Simulation summary

[r2SCAN on HSE06 geometries] m-HfO2, (F_O–Nb_Hf) defect complex, charge +1, spin 1/2, on the O site with 3 Hf at a mean 2.08 Å, about C1 symmetry, nucleus: Hf with 7 O at 2.04 to 2.25 Å, 3.56 Å from the atom with the most spin (remark: hardly checked against measurements for such a metal; the isotropic part lacks core polarization): A_iso(¹⁷⁷Hf) = 7.56 MHz, axial part (A∥ − A_iso)/2 of the ¹⁷⁷Hf hyperfine tensor = 0.37 MHz